{"compound": "PbGe", "space_group": "P3m1, #156", "system": "lead-site silver (site 1 of 3), substitution level 1/12", "method": "optB88-vdW", "DOS within ~0.4 eV of EF [states/eV per atom]": 0.401}
{"compound": "B₄N₃As", "space_group": "P3m1, #156", "system": "nitrogen-site carbon (site 2 of 3), 16.7% C doping", "method": "LDA", "DOS within ~0.4 eV of EF [states/eV per atom]": 0.092}
{"compound": "rock-salt hafnium(III) nitride", "system": "hafnium-site zirconium, 12.5% Zr doping", "method": "revPBE", "DOS within ~0.4 eV of EF [states/eV per atom]": 0.295}
{"compound": "Be₂CaGe₂", "space_group": "P4/nmm, #129", "system": "calcium-site zirconium, substitution level 1/8", "method": "PBE", "DOS within ~0.4 eV of EF [states/eV per atom]": 0.197}
{"compound": "LiAl", "space_group": "I41/amd", "system": "neutral Al vacancy, under -0.75% of biaxial strain in the (001) plane, 32-atom cell", "method": "LDA", "remark": "doubtful: the k-mesh, or the interpolation on it, may be too coarse", "DOS within ~0.4 eV of EF [states/eV per atom]": 0.180}
{"compound": "hcp yttrium", "space_group": "P6₃/mmc, #194", "system": "neutral yttrium self-interstitial, 36-atom supercell", "method": "PBEsol", "DOS within ~0.4 eV of EF [states/eV per atom]": 1.522}
{"compound": "Be2YTaSi2", "space_group": "P-3m1", "method": "PW91", "DOS within ~0.4 eV of EF [states/eV per atom]": 0.217}
{"compound": "VTi₃O₈", "space_group": "Cmmm, #65", "method": "PBEsol", "remark": "doubtful", "DOS within ~0.4 eV of EF [states/eV per atom]": 0.289, "spin polarization P close to the Fermi level [%]": 83.69}